compound, space group, system, functional, remark, result
Y₂HfAs₃, No. 12, -, BEEF-vdW, -, D(E) averaged from about 0.4 eV below to about 0.4 eV above EF 0.292 states/eV per atom
MgCo2BiO6, R3, "neutral Bi vacancy, 40-atom cell", MS-PBEl, -, D(E) averaged from about 0.4 eV below to about 0.4 eV above EF 0.237 states/eV per atom; spin polarization ratio near the Fermi energy -39.22 %; net magnetic moment of the simulation cell (spin only) 1.369 μB; highest spin magnetic moment among all atomic sites 0.202 μB
In₃AlN₂P₂, No. 25, "neutral missing In atom (v_{In}) (site 2 of 2), 32-atom cell", WC, -, D(E) averaged from about 0.4 eV below to about 0.4 eV above EF 0.308 states/eV per atom
L12 VRh₃, -, "substitutional Ta impurity at the vanadium site (Ta_{V}), 1 in 8", HSE06, -, D(E) averaged from about 0.4 eV below to about 0.4 eV above EF 0.416 states/eV per atom
Pt₂Cu₄Al, No. 8, -, SCAN+rVV10, -, D(E) averaged from about 0.4 eV below to about 0.4 eV above EF 0.379 states/eV per atom
Ge₂SbSe₃, No. 11, -, r2SCAN+SOC, -, D(E) averaged from about 0.4 eV below to about 0.4 eV above EF 0.200 states/eV per atom
SnMoTe₄, No. 187, "neutral Sn antisite on the Te site (Sn_{Te}) (next to 3 Sn), 24-atom cell", r2SCAN+rVV10, doubtful, D(E) averaged from about 0.4 eV below to about 0.4 eV above EF 0.297 states/eV per atom
Fe₅Al₂, No. 166, "neutral missing Al atom (v_{Al}), 28-atom cell", PBEsol, -, D(E) averaged from about 0.4 eV below to about 0.4 eV above EF 0.768 states/eV per atom; spin polarization ratio near the Fermi energy -17.06 %; net magnetic moment of the simulation cell (spin only) 41.83 μB; highest spin magnetic moment among all atomic sites 2.475 μB
Au₄Al, No. 87, "neutral missing Al atom (v_{Al}), 25-atom cell", WC, -, D(E) averaged from about 0.4 eV below to about 0.4 eV above EF 0.284 states/eV per atom
Co3Al3Si, R-3m, "As substituting for Si, 1 in 4", v2-sregTM, -, D(E) averaged from about 0.4 eV below to about 0.4 eV above EF 0.443 states/eV per atom; spin polarization ratio near the Fermi energy 8.10 %; highest spin magnetic moment among all atomic sites 0.483 μB
BaLaRu₂Ge₂, No. 99, "substitutional Ag impurity at the Ru site (Ag_{Ru}), 1 in 8", HSE06, -, D(E) averaged from about 0.4 eV below to about 0.4 eV above EF 0.533 states/eV per atom
Ta₈Al, No. 139, "neutral missing Ta atom (v_{Ta}) (next to 1 Al and 13 Ta), 27-atom cell", PBEsol, -, D(E) averaged from about 0.4 eV below to about 0.4 eV above EF 0.980 states/eV per atom